Q: What does r2SCAN meta-GGA give for Li4Ba2SrP4 (space group Immm)?
A: The electron density of states mass is 1.6 m_e, the effective density of conduction states at 300 K is 5.3e+19 per cm³, the distance to the next conduction band is 0.48 eV, the hole mass is 0.49 m_e, the hole density of states mass is 0.76 m_e and the effective density of valence states at 300 K is 1.7e+19 per cm³.

Q: What does r2SCAN meta-GGA give for the 119Sn Mössbauer resonance in ScZr2SnC (space group P4/mmm)?
A: The isomer shift against CaSnO3 or SnO2 (Sn) is 1.54 mm/s, the quadrupole splitting (Sn) is 0.10 mm/s, the field gradient Vzz (Sn) is -1.20 ×10²¹ V/m² and the field gradient's asymmetry (Sn) is 0.00.

Q: What does r2SCAN meta-GGA give for MnZr2N3 (space group Immm)?
A: The plasma frequency is 3.11 eV, the rms Fermi velocity is 3.86 ×10⁵ m/s, the resistivity times mean free path is 21.3 ×10⁻¹⁶ Ω m², the lowest plasma frequency is 1.53 eV, the highest plasma frequency is 4.55 eV and the resistivity times mean free path along best axis is 10.4 ×10⁻¹⁶ Ω m².

Q: What does r2SCAN shifted to the HSE06 gap give for LaScMoO6 (space group P312)?
A: The onset of direct absorption at 1 per μm is 4.14 eV, the calculated onset above band gap is 0.18 eV, the onset of direct absorption at 10 per μm is 4.38 eV, the direct absorption at 589 nm is 0.00 per μm and the efficiency of an ideal solar cell 0.5 μm thick by direct absorption is 0.0 %.